Computed values

Q: What does hybrid DFT (HSE06) give for Cr replacing Mg (CrMg) in rock-salt magnesium monoxide (atoms exchanged with reservoirs of the pure elements) (remark: a hybrid suits this metal reservoir poorly; not checked against measurements)?
A: The defect formation enthalpy with the Fermi energy at midgap is 1.17 eV, the ground-state defect charge for EF − EV = Eg/2 is 1 e, the formation energy (charge +2, Fermi level at VBM) is -2.65 eV, the formation energy (charge +1, Fermi level at VBM) is -2.10 eV and the formation energy (charge 0, Fermi level at VBM) is 2.36 eV.

Task: estimate the hybrid DFT (HSE06) result for vanadium (V, which isn't a vacancy) on B's site in h-BN [P63/mmc] (with the pure elements as reservoirs) (remark: a hybrid suits this metal reservoir poorly; not checked against measurements).
Answer: defect formation enthalpy with the Fermi energy at midgap 3.46 eV, ground-state defect charge for EF − EV = Eg/2 0.00 e, formation energy (charge +2, Fermi level at VBM) 1.21 eV, formation energy (charge +1, Fermi level at VBM) 1.44 eV, formation energy (charge 0, Fermi level at VBM) 3.46 eV and formation energy (charge -1, Fermi level at VBM) 8.05 eV

Q: What does r²SCAN with HSE06 band edges give for interstitial Mn in wurtzite ZnO [P63mc] (with the pure elements as reservoirs) (remark: a lower state may be missing; not checked against measurements)?
A: The defect formation enthalpy with the Fermi energy at midgap is 0.02 eV and the ground-state defect charge for EF − EV = Eg/2 is 2 e.

Task: estimate the hybrid DFT (HSE06) result for La replacing Sr (LaSr) in cubic strontium titanium trioxide [No. 221] (atoms exchanged with reservoirs of the pure elements) (remark: a hybrid suits this metal reservoir poorly; not checked against measurements).
Answer: defect formation enthalpy with the Fermi energy at midgap -2.65 eV, ground-state defect charge for EF − EV = Eg/2 1 e and formation energy (charge +1, Fermi level at VBM) -4.31 eV

Q: What does r²SCAN with HSE06 band edges give for As on O's site in HfZrO4 [P-1] (an ordered alloy, on the 2i site with 1 Hf + 2 Zr + 1 O neighbours at a mean 2.20 Å, with the pure elements as reservoirs) (remark: not checked against measurements)?
A: The defect formation enthalpy with the Fermi energy at midgap is 8.22 eV and the ground-state defect charge for EF − EV = Eg/2 is 1 e.

Task: estimate the r²SCAN with HSE06 band edges result for Cr replacing C (CrC) in 4H-carborundum (2a site, 4-fold coordinated by Si, average neighbour distance 1.89 Å, with elemental reservoirs) (remark: not checked against measurements).
Answer: defect formation enthalpy with the Fermi energy at midgap 6.32 eV and ground-state defect charge for EF − EV = Eg/2 1 e

Q: What does r²SCAN+rVV10 with HSE06 band edges give for Cu replacing Sn (CuSn) in alpha-tin(II) oxide (atoms exchanged with reservoirs of the pure elements) (remark: an unsure finite-size correction; not checked against measurements)?
A: The defect formation enthalpy with the Fermi energy at midgap is 1.55 eV and the ground-state defect charge for EF − EV = Eg/2 is 0.00 e.

Q: What does rev-vdW-DF2 with HSE06 band edges give for interstitial Mg in beta-Ga2O3 [C2/m] (with the pure elements as reservoirs) (remark: a lower state may be missing; not checked against measurements)?
A: The defect formation enthalpy with the Fermi energy at midgap is -1.80 eV and the ground-state defect charge for EF − EV = Eg/2 is 2 e.